First-principles data

According to HSE06 on r²SCAN geometries, crystalline InGaZnO$_{4}$ (R3m) at a substitutional Nb doping level of 1.4×10²¹/cm³ (In-site fraction 11.1%) (Ga and Zn on separate crystal planes, periodically arranged neutral dopants, cell fixed to the undoped r2SCAN one, site point group m, spin-orbit interaction omitted) (remark: not checked against measurements; another form is close in energy, and other methods may prefer it) has a calculated mean energy of the majority-spin Nb d level in the gap (above the valence band edge) of 2.53 eV, a calculated bottom of the majority-spin Nb d level in the gap (above the valence band edge) of 2.51 eV, a calculated top of the majority-spin Nb d level in the gap (above the valence band edge) of 2.55 eV, a filling of the majority-spin Nb d level in the gap of 100 % and a share on Nb of the majority-spin Nb d level in the gap of 77 %.